{"formula": "Ti-Fe-Co compound Ti3FeCo2", "sg": "P4/mmm, No. 123", "xc": "r²SCAN", "mean atomic volume [Å^3/atom]": 13.3}
{"formula": "Bi2TeS2", "sg": "C2/m", "xc": "r2SCAN+D4", "mean atomic volume [Å^3/atom]": 28.7}
{"formula": "La-Au-Sn compound LaAuSn", "sg": "P-6m2, No. 187", "case": "without spin polarization", "xc": "r²SCAN", "mean atomic volume [Å^3/atom]": 26.8}
{"formula": "Fe2 Li1 O6 P1", "sg": "C222, No. 21", "xc": "r2SCAN+U", "mean atomic volume [Å^3/atom]": 9.8}